Simulation summary

We ran SCAN on Ca4Ru4B3C in No. 107 (remark: doubtful: it includes the strain energy of another functional's geometry) and found that its enthalpy of formation is -0.27 eV atom⁻¹. We ran DFT-r2SCAN on substitutional silver on the mercury site (Ag_Hg) in magnesium mercury zinc telluride Mg3HgZn2Te6 in No. 156 (1 in 4) and found that its substitutional energy is 0.55 eV. When H3CdSI3 in P1 is calculated with PET-OMAD-S+D3(BJ) (machine-learned potential) (remark: without LO-TO splitting), the highest-frequency Γ mode without LO–TO splitting is 2102 cm-1. When SrIrBN in No. 129 is calculated with r2SCAN+SOC, the near-Fermi-level density of states (DOS, window half-width ≈ 0.2 eV) is 0.380 states/eV per atom. We ran DFT-r2SCAN on Sc3Co2Pd in P4/mmm and found that its lattice parameter along the a axis is 3.196 Å and its c-axis lattice parameter is 9.594 Å. We ran optPBE-vdW on Mn substituting for Ti (site 1 of 2) in Ti3Pt2PdZn2Al in Amm2 (16.7% Mn) and found that its near-Fermi-level density of states (DOS, window half-width ≈ 0.4 eV) is 0.736 states/eV per atom, its spin polarization near the Fermi level is 3.55 %, its net spin magnetisation per cell is 2.336 μ_B and its maximum site-projected spin moment is 3.316 μ_B. We ran DFT-r2SCAN on CrZrCN in No. 160 (remark: not the ground state; doubtful: it includes the strain energy of another functional's geometry) and found that its enthalpy of formation is -0.91 eV atom⁻¹. We ran rVV10 on a neutral Ti vacancy (site 2 of 2) in ZrTi2SnS8 in P3m1 (36-atom cell, from the pure elements) and found that its E_form is 4.74 eV. When neutral niobium on the tantalum site (Nb_Ta) in TaNb2Mn3 intermetallic in No. 123 (24-atom cell) is calculated with HSE12s, the near-Fermi-level density of states (DOS, window half-width ≈ 0.4 eV) is 0.263 states/eV per atom. We ran DFT-r2SCAN on Pd substituting for Co (site 1 of 5) in IrCo9 in P-6m2 (11.1% Pd) and found that its near-Fermi-level density of states (DOS, window half-width ≈ 0.4 eV) is 0.848 states/eV per atom, its spin polarization near the Fermi level is -57.54 %, its net spin magnetisation per cell is 15.44 μ_B and its maximum site-projected spin moment is 2.070 μ_B. When RbCrVCl6 in P312 is calculated with r2SCAN+rVV10 (remark: doubtful: it includes the strain energy of another functional's geometry), the enthalpy of formation is -1.82 eV atom⁻¹. When HfNbS2Te2 in No. 10 is calculated with r2SCAN-L, the near-Fermi-level density of states (DOS, window half-width ≈ 0.2 eV) is 0.547 states/eV per atom. When the calcium magnesium nitride CaMgN12 in No. 22 is calculated with DFT-r2SCAN, the CBM effective mass is 0.79 m0. When a neutral yttrium vacancy (V_Y) in Y2Rh3Au intermetallic in No. 166 (24-atom cell) is calculated with DFT-r2SCAN, the average outward relaxation of the first-neighbor shell around the defect is -0.072 Å and the greatest distance moved by any host atom is 0.722 Å. We ran DFT-r2SCAN on the (100) surface plane of dihafnium silicide in No. 140 (9.8 Å film) and found that its E_surf is 2.79 J/m². When the (010) surface plane of beryllium zinc selenide Be2ZnSe3 in No. 9 (5.6 Å film) is calculated with optB86b-vdW, the conduction band minimum below the vacuum level is 3.85 eV.